First-principles data

r²SCAN run on orthorhombic Ir4Co6NiPtAl4 [Fmmm, orthorhombic] (remark: doubtful) finished: energy relative to the composition-weighted average of Ir2Co3NiAl2 and Ir2Co3PtAl2 in their Pmmm forms = 6.733 meV per atom